Simulation summary

binary-encounter-Bethe (BEB) theory on Hartree-Fock orbitals with an ωB97M-V threshold gives gaseous Se(NH2)(NHtBu) (name: amido(tert-butylamido)selenium) (remark: not checked against measurements) a total electron-impact ionization cross section at 70 eV of 19.1 Å², a total electron-impact ionization cross section at 100 eV of 18.5 Å², a total electron-impact ionization cross section at 200 eV of 14.6 Å², a total electron-impact ionization cross section at 500 eV of 8.54 Å² and a total electron-impact ionization cross section at 1000 eV of 5.16 Å².
binary-encounter-Bethe (BEB) theory on G0W0 levels//ωB97X-D3(BJ) predicts that gaseous MoO2Cl(NEtMe) (name: chloro(ethylmethylamido)dioxomolybdenum) (remark: not checked against measurements) has a total electron-impact ionization cross section at 70 eV of 21.3 Å², a total electron-impact ionization cross section at 100 eV of 21.2 Å², a total electron-impact ionization cross section at 200 eV of 17.2 Å², a total electron-impact ionization cross section at 500 eV of 10.3 Å² and a total electron-impact ionization cross section at 1000 eV of 6.31 Å².
binary-encounter-Bethe (BEB) theory on G0W0 levels//ωB97X-D3(BJ) predicts that gaseous Si(NMe2)3(OMe) (name: tris(dimethylamino)(methoxy)silane) (remark: not checked against measurements) has a total electron-impact ionization cross section at 70 eV of 33.9 Å², a total electron-impact ionization cross section at 100 eV of 33.0 Å², a total electron-impact ionization cross section at 200 eV of 26.2 Å², a total electron-impact ionization cross section at 500 eV of 15.4 Å² and a total electron-impact ionization cross section at 1000 eV of 9.32 Å².
binary-encounter-Bethe (BEB) theory on G0W0 levels//ωB97X-D3(BJ) predicts that gaseous SbEt (name: ethylantimony) (remark: not checked against measurements) has a total electron-impact ionization cross section at 70 eV of 11.3 Å², a total electron-impact ionization cross section at 100 eV of 10.5 Å², a total electron-impact ionization cross section at 200 eV of 7.83 Å², a total electron-impact ionization cross section at 500 eV of 4.37 Å² and a total electron-impact ionization cross section at 1000 eV of 2.60 Å².